Simulation summary

1. Hg3NiF8 [Cmcm]: r2SCAN magnetization M 0.00 μB per atom
2. CdMnZnS3 [Imm2], ε_biax = +1.5% in the (001) plane: PET-OMat-S+D3(BJ) (machine-learned potential) volume per atom 22.0 Å³/atom